Computed values

| crystal | functional | energy per unit interface area [J m⁻²] |
|---|---|---|
| 4H-SiC(000-1) contacted by Ti3Pt5 | DFT-r2SCAN | 1.53 |
| N-terminated diamond(001) contacted by TaAl3 | DFT-r2SCAN | 2.10 |